Computed values

Crystal & System & Method & Remark & E$_{TS}$ relative to neutral site + NH$_3$(g) [eV] & Relative energy of the final state (zero: separated neutral site and NH$_3$ gas molecule) [eV] \\
\hline
O vacancy near the interface of SiO$_2$ on the polar faces of 4H-SiC & 5.2 Å into the amorphous SiO2 from interface 1, the Si face, (0001), of 4H-SiC against SiO2, total charge 0, reaction: Si-Si + NH3 → Si-NH2 + H-Si & HISS & one path at one site in one model; an end point may not be fully relaxed; not checked against measurements & 0.92 & -1.63 \\